First-principles data

* (0001)-oriented wurtzite AlN between shorted (111)-oriented platinum electrodes, 8 cation planes thick, fcc Pt strained to fit the film, abrupt single-domain model, with 1/3 N removed for each outermost cation at its top interface, polarized toward the top interface: RPBE on r2SCAN+rVV10 geometries (remark: not checked against measurements; an electrode reconstructed; an electrode reconstructed in the reference capacitor; includes any change in the interface's reconstruction) energy change from the stoichiometric interface (relative to N2 at 0 K, uncorrected) 2.29 eV per N removed